We ran HSE06 on Ti_{Mg} in magnesium aluminate spinel (remark: this method missed its lab check on levels) and found that its ZPL (h⁺ capture at q = +1) is 3.59 eV, its Franck–Condon shift for hole capture at charge +1 is 1.46 eV, its average phonon energy for hole capture in charge state +1 is 87 meV, its lower limit of the Huang-Rhys parameter for hole capture at q = +1 is 16.9, its ΔEb (classical, nonradiative hole capture, q = +1) is 0.77 eV and its free-to-bound emission peak (radiative hole capture, initial q = +1) is 2.13 eV.
We ran transition-state theory on r²SCAN+rVV10 on a single zinc atom on the (100) face of tungsten (remark: this method missed its lab check on barriers; the slab's magnetism may be an artefact) and found that its k_hop,2 per path, second-easiest direction (T = 25 °C) is 0.0043 s⁻¹, its k_hop,2 per path, second-easiest direction (T = 100 °C) is 4.9 s⁻¹, its k_hop,2 per path, second-easiest direction (T = 250 °C) is 15000 s⁻¹ and its k_hop,2 per path, second-easiest direction (T = 400 °C) is 1.3e+06 s⁻¹.